Simulation summary

When triclinic BaBi₂F₁₂ (space group P1̄) is calculated with r2SCAN+rVV10, the formation energy from the elements is -2.5 eV per atom.
We ran r2SCAN meta-GGA on rhombohedral AuScS₂ (space group R3̄m) and found that its formation energy from the elements is -1.4 eV per atom.
We ran r2SCAN+U on trigonal FeScIrO₆ (space group P3̄1c) and found that its formation energy from the elements is -1.8 eV per atom.
When rhombohedral PbPtF₆ (space group R3̄m) is calculated with r2SCAN meta-GGA, the formation energy from the elements is -2.0 eV per atom.
When monoclinic K₂Zn₃O₄ (space group C2/c) is calculated with r2SCAN meta-GGA, the formation energy from the elements is -1.6 eV per atom.
We ran r2SCAN meta-GGA on SrBi2B4O10 (space group P-1) and found that its formation energy from the elements is -2.4 eV per atom.
We ran r2SCAN meta-GGA on monoclinic Rb₃GaO₃ (space group C2/m) and found that its formation energy from the elements is -1.7 eV per atom.
When orthorhombic Li₂SnTeO₆ (space group Pnn2) is calculated with r2SCAN meta-GGA, the formation energy from the elements is -1.7 eV per atom.